r²SCAN gives an O atom (bonded to 2 In and 2 Zn at 1.96 to 2.22 Å) in a-InGaZnO₄ (low density, 5.24 g/cc) (quenched sample no. 3, free of defects) (remark: such values missed their lab check; a learned potential made the glass) a ¹⁷O NMR quadrupolar coupling parameter C_Q of 2.78 MHz and an asymmetry η_Q of the quadrupole coupling tensor of 0.86.